First-principles data

Crystal; System; Functional; Remark; Minimum removal energy over the sites sampled, any ligands coming from the surface [eV]
initially bare Ru(10-10), after adsorbing 4.4 I per nm²; removal of one surface atom as Ru(g), 0.92 nm² cell; r2SCAN+rVV10; "not checked against measurements; an upper bound; r2SCAN+rVV10's magnetism here may be an artefact"; 7.88